DFT results

We ran MS0 on LuScV2O8 (space group I-4m2) and found that its energy of formation is -3.12 eV per atom.

We ran r2SCAN on Ge₂SnV₃ (space group P3m1) (remark: doubtful) and found that its energy of formation is 0.33 eV per atom.

When AuSbSr₂ (space group Amm2) is calculated with PBEsol, the energy of formation is -0.87 eV per atom.

When CdS₅Sr₄ (space group I4/mmm) is calculated with PBEsol, the energy of formation is -1.84 eV per atom.